At the PBEsol level, monoclinic CoCuSb₂O₇ in C2 (8 GPa) shows a magnetic moment of 0.18 Bohr magnetons per atom.
At the HSE06 level, rhombohedral TaAg₃SSe₃ in R3m shows a theoretical minimum direct band gap of 3.098 eV and a harmonic mean of the directional hole effective masses of 0.694 mₑ.